DFT results

| Crystal | Space group | Case | Functional | Largest spin moment on one atom [μB] |
|---|---|---|---|---|
| RbMoBr6 | R-3m | - | HSEsol | 0.928 |
| OsCl4 | Cmmm | antimony substitutional on osmium (Sb_Os), 1/6 substitution | r2SCAN+D3(BJ) | 1.271 |